Computed values

* amorphous In-Ga-Zn-O (In:Ga:Zn = 2:1:1), In atom (neighbours O at 2.06, 2.15, 2.18, 2.20 and 2.28 Å; nearest metal In at 3.32 Å; 4.73 Å from the defect) at an O vacancy (charge +1; the missing O was bonded to 2 In and 2 Zn; nearest metals Zn at 1.8 Å, Zn at 1.9 Å, In at 2.0 Å, In at 2.4 Å and Ga at 3.7 Å): LAK on r2SCAN geometries (remark: a learned potential made the glass; it may ionize in a larger cell; this form is never the stable one in HSE06) net s spin on the atom (in its PAW sphere) 0.006 electrons, net p spin on the atom (in its PAW sphere) 0.001 electrons, net d spin on the atom (in its PAW sphere) 0.000 electrons
* amorphous InGaZnO₄ generated with a cooling rate of 3 K/ps, Ga atom (neighbours O at 1.90, 1.93, 1.94, 1.98 and 1.98 Å; H at 2.11 Å; nearest metal Ga at 2.98 Å; 2.11 Å from the defect) at interstitial H (charge 0; as H on metal; nearest metals Zn at 1.7 Å, Ga at 2.1 Å, Ga at 2.6 Å, In at 2.9 Å and In at 3.3 Å): HSE06 on r2SCAN geometries (remark: a learned potential made the glass; the structure isn't a minimum in HSE06; this form is never the stable one in HSE06) net s spin on the atom (in its PAW sphere) -0.004 electrons, net p spin on the atom (in its PAW sphere) 0.000 electrons, net d spin on the atom (in its PAW sphere) 0.009 electrons
* amorphous In-Zn-O with In:Zn = 1:1, In atom (neighbours O at 2.05, 2.07, 2.11 and 2.20 Å; H at 2.07 Å; nearest metal Zn at 3.05 Å; 2.07 Å from the defect) at interstitial H (charge 0; as H on metal; nearest metals Zn at 1.7 Å, In at 2.1 Å, In at 2.4 Å, In at 3.0 Å and In at 3.3 Å): LAK on r2SCAN geometries (remark: a learned potential made the glass; the structure isn't a minimum in HSE06; this form is never the stable one in HSE06) net s spin on the atom (in its PAW sphere) -0.004 electrons, net p spin on the atom (in its PAW sphere) 0.001 electrons, net d spin on the atom (in its PAW sphere) 0.009 electrons
* amorphous In-Ga-Zn oxide (In:Ga:Zn = 1:3:2), In atom (neighbours O at 2.04, 2.11, 2.11, 2.18 and 2.20 Å; nearest metal Zn at 2.97 Å; 4.32 Å from the defect) at an O vacancy (charge +1; the missing O was bonded to 1 In, 1 Ga and 2 Zn; nearest metals Ga at 1.6 Å, Zn at 1.9 Å, Zn at 2.3 Å, In at 2.7 Å and Ga at 3.5 Å): HSE06 on r2SCAN geometries (remark: a learned potential made the glass; this form is never the stable one in HSE06) net s spin on the atom (in its PAW sphere) 0.002 electrons, net p spin on the atom (in its PAW sphere) 0.002 electrons, net d spin on the atom (in its PAW sphere) 0.001 electrons